DFT results

- L1_2 Al3Sc(111)/C/L1_2 Al3Sc(111) junction with 3.5 C atoms/nm², stacking from bottom to top, close-packed rows parallel, leads aligned: GGA-PBEsol (remark: the same calculation in r2SCAN missed its lab check; an idealized interface; a lower structure may exist) smallest work of separation among the possible fracture planes 2.56 J/m²
- Σ5 (001) twist grain boundary in bcc Nb: GGA-PBEsol (remark: not checked against measurements) work of separation per unit area 3.96 J/m²
- (110) TB in MnP-type NiSi: RPBE (remark: not checked against measurements) work of separation per unit area 2.59 J/m²
- the C11b MoSi2(110) / 7.1 C atoms per nm² / C11b MoSi2(110) junction, listed from the bottom up, close-packed rows parallel: GGA-PBEsol (remark: the same calculation in r2SCAN missed its lab check; an idealized interface; a lower structure may exist) smallest work of separation among the possible fracture planes 3.52 J/m²